Computed values

| crystal | case | functional | remark | net GPC (Ir, 100 °C) [atoms/nm²] |
|---|---|---|---|---|
| thermal ALD of Ir on Ir(111) using Ir(EtCp)(COD) and O2 | doses: 10 Pa for 2 s then 100 Pa for 10 s, with 5 s purges, cod: 1,5-cyclooctadiene | a mean-field microkinetic model on optB88-vdW//rev-vdW-DF2 (worse than guessing on published processes) | this model missed its lab check; the model has no sink for the precursor's carbon, so any that stays limits growth; no growth of Ir, with solid C favoured; that may be false, as this functional puts deposition too far uphill; not yet steady | 0.00 |